Computed values

1. YMg5Cu2 in Immm: r2SCAN Y 4d electron count per atom (filled states) 2.4, occupied Y 4d band center relative to the Fermi level -1.47 eV, Cu 3d electron count per atom (filled states) 9.8, occupied Cu 3d band center relative to the Fermi level -3.13 eV
2. Y5BiS4 in No. 12: r2SCAN Fermi-level DOS including spin-orbit effects 0.45 per eV per atom
3. SrIn2CrF8 in No. 2: r²SCAN+U shifted to the HSE06 gap principal refractive index at 589 nm (4° from a) 1.63, n(589 nm, E nearly ⊥ ac) 1.64, n (λ = 589 nm, E at 3° to c) 1.81
4. BiAlO3 in No. 14: r2SCAN elastic stiffness C46 -8.4 GPa
5. LaRhCu in No. 74: r2SCAN calculated band gap 0.00 eV
6. ScInS2 in No. 160: r2SCAN electric field gradient Vzz at Sc 0.20 ×10²¹ V/m², Sc quadrupolar asymmetry parameter ηQ 0.00, absolute value of eQV_zz/h at the scandium nucleus 1.08 MHz, highest-frequency Sc NQR line 0.231 MHz, electric field gradient Vzz at In -3.33 ×10²¹ V/m², In quadrupolar asymmetry parameter ηQ 0.00
7. ScCu4 in No. 87: r2SCAN absolute value of eQV_zz/h at the copper nucleus 11.2 MHz, highest-frequency Cu NQR line 5.72 MHz
8. UFe4Al8 in No. 139: r2SCAN real part of the relative permittivity at 633 nm -0.23, dielectric loss factor ε″ at 633 nm wavelength 24